Calculated properties

formula & space group & case & functional & calculated E_gap [eV] \\
\hline
Cl₂GeY₂ & C2/m & - & MN12-SX & 0.57 \\
GeS₄Sn & I4̄ & +4.5% biaxial strain in (100), no Poisson relaxation & sX-LDA & 2.75 \\
HfN₂OZr & I4mm & uniaxially strained by +1% along [110] & DFT-HSE06 & 2.53 \\
AuCuAl2O4 & P-6m2 & - & LDA+U & 1.08 \\